First-principles data

[HSE] C₄Ti₂VW in P1̄, #2, Zr_W defect, substituted fraction x = 1/4: density of states within about 0.4 eV of the Fermi level = 0.298 states/eV per atom
[LDA] MgCd2Se2Te in Cmc21: volume = 28.3 Å³ per atom
[SevenNet-0 (machine-learned potential)] CdGa₂La₂Zn₂ in C2/m, #12: volume = 22.8 Å³ per atom
[vdW-DF3-opt2] S₂SeTeW₂ in P3m1, #156, Bi_Te defect (site 2 of 2), substituted fraction x = 1/6: substitution energy = 1.08 eV
[HSE] Ga₃InP₃Sb in Pm, #6: hole mass (harmonic mean over directions) = 0.169 m_e
[r²SCAN] TaNb2 in I4/mmm, (001) surface, 19.7 Å film: surface energy = 2.43 J/m²
[vdW-DF-cx] Pd20Te7 in R-3, Ag substituting for Pd (site 3 of 4), 1 in 20 (remark: doubtful: it includes the strain energy of another functional's geometry): substitution energy = 0.25 eV
[GGA-PBEsol] β-RbCrCl3 in C2/m, (110) surface, 12.0 Å film (remark: not the ground state): surface energy = 0.08 J/m²
[PBEsol+SOC] EuSn₂Zn₂ in P4/nmm, #129, (100) surface, 4.5 Å thin film: net moment = 1.35 μB per atom
[PBEsol+D3] ClCsO₂ in Cmcm, #63, (100) surface, 12.9 Å thin film: calculated smallest direct gap = 2.395 eV
[mTASK] AgMg₂Sr in Cmcm, #63, (001) surface, 16.9 Å thin film: work function = 2.94 eV
[HSEsol] CsLa₂O₄Rb in P6̄m2, #187, (112̄0) surface, 3.7 Å thin film: calculated band gap = 3.08 eV
[GGA-PBEsol] SrPdMnGe2 in I-4m2: elastic constant C13 = 59.39 GPa, elastic constant C33 = 125.8 GPa, elastic constant C44 = 48.26 GPa, largest spin moment on one atom = 3.147 μB, Poisson's ratio (Hill average) = 0.275, longitudinal speed of sound in a polycrystal = 4.428 km/s
[GFN1-xTB (tight binding)] NbWSe4 in Pmma: calculated band gap = 0.00 eV
[GGA-PBEsol] Nb3Te4 in P63/m, Sc substituting for Nb, 5.56% Sc: density of states within about 0.4 eV of the Fermi level = 0.445 states/eV per atom
[rev-vdW-DF2] ordered In₀.₇₅Ga₀.₂₅Se in P3m1, #156, Hg_Ga defect, substituted fraction x = 1/4 (remark: doubtful: the moment doesn't fit the electron count, so bands are partly filled on this k-mesh): net spin moment of the cell = 0.541 μB, largest spin moment on one atom = 0.030 μB